Computed values

amorphous HfO2 with 6.7 F per nm², C atom (bonded to H and 2 O) of intact adsorbed HCOOH, coverage 0.84 per nm² / HSE06 ΔSCF on r²SCAN+rVV10 geometries (remark: not checked against measurements; one small patch, and a learned potential made the glass; the surface is metastable, as it has a lower form; at best metastable, as a reacted form is lower; a bond of the surface opens; less sure, as electrons probably drifted into a level that the hole pulls down) / C 1s CLS (ref. C bonded to H and 2 O in HCOOH gas): -0.47 eV